DFT results

compound & symmetry & system & method & result \\
\hline
FePt$_{6}$Pd & P4/mmm & $\mathrm{V_{Pd}}^{×}$ defect, 32-atom cell & BEEF-vdW & DOS near E$_{F}$ (about ±0.4 eV) 1.093 states/eV per atom; DOS spin polarization near E$_{F}$ -12.05 %; largest atomic spin magnetic moment 3.265 μB \\
CaYSn$_{2}$ & P4/mmm & - & r²SCAN & DOS near E$_{F}$ (about ±0.4 eV) 0.544 states/eV per atom \\
Nb3MoN4 & P-6m2 & neutral Mo vacancy, 32-atom cell & r²SCAN & DOS near E$_{F}$ (about ±0.4 eV) 0.288 states/eV per atom \\
ScRh$_{6}$As$_{4}$ & P$\bar{6}$m2 & $\mathrm{Si_{As}}$ defect (9-fold site), 1 in 12 & PBEsol & DOS near E$_{F}$ (about ±0.4 eV) 0.525 states/eV per atom \\
WO2 & Fm-3m & In substituting for W, 1 in 8 & PBEsol & DOS near E$_{F}$ (about ±0.4 eV) 0.999 states/eV per atom \\
CrNi$_{9}$Cu$_{2}$ & P4/mmm & $\mathrm{Cu_{Ni}}^{×}$ defect (site 1 of 4), 48-atom cell & PBEsol & DOS near E$_{F}$ (about ±0.4 eV) 1.351 states/eV per atom; DOS spin polarization near E$_{F}$ -16.96 %; total magnetic moment per cell 15.89 μB; largest atomic spin magnetic moment 1.168 μB \\
Pd$_{3}$CuSe$_{6}$ & R3 & $\mathrm{C_{Se}}$ defect (site 1 of 2), 1 in 24 & HSE06 & DOS near E$_{F}$ (about ±0.4 eV) 0.329 states/eV per atom \\
ordered Hf$_{0.5}$Zr$_{0.5}$Cu$_{3}$ & Pmm2 & $\mathrm{Au_{Cu}}$ defect (site 3 of 4), 1 in 24 & PBEsol & DOS near E$_{F}$ (about ±0.4 eV) 0.472 states/eV per atom \\
MgTaPd$_{6}$ & P4/mmm & $\mathrm{Cu_{Mg}}$ defect, 1 in 4 & r2SCAN+rVV10 & DOS near E$_{F}$ (about ±0.4 eV) 0.527 states/eV per atom \\
Hf3ZrC2Sn2 & P3m1 & neutral Zr-on-Hf antisite (site 2 of 3), 32-atom cell & HSE06 & DOS near E$_{F}$ (about ±0.4 eV) 0.310 states/eV per atom \\
GaBPSb & Cm & $\mathrm{S_{Sb}}$ defect (site 3 of 3), 1 in 6 & r²SCAN & DOS near E$_{F}$ (about ±0.4 eV) 0.143 states/eV per atom \\
Hf$_{3}$Zr$_{3}$TiN$_{7}$ & I4mm & $\mathrm{P_{N}}$ defect (site 5 of 7), 7.14% P & r²SCAN & DOS near E$_{F}$ (about ±0.4 eV) 0.355 states/eV per atom \\
MnCrCo2Ge2 & C2/m & - & N12 & DOS near E$_{F}$ (about ±0.4 eV) 0.955 states/eV per atom; DOS spin polarization near E$_{F}$ -7.76 %; largest atomic spin magnetic moment 2.688 μB \\
InGaCuO$_{4}$ & Cm & - & r²SCAN & DOS near E$_{F}$ (about ±0.4 eV) 0.184 states/eV per atom; DOS spin polarization near E$_{F}$ -93.91 %; largest atomic spin magnetic moment 0.669 μB \\
ZrPtAl & P-62m & - & optB88-vdW & DOS near E$_{F}$ (about ±0.4 eV) 0.610 states/eV per atom \\
ScZr12Al3 & P4/mmm & neutral Zr vacancy (site 5 of 5), 32-atom cell & r2SCAN+rVV10 & DOS near E$_{F}$ (about ±0.4 eV) 1.024 states/eV per atom \\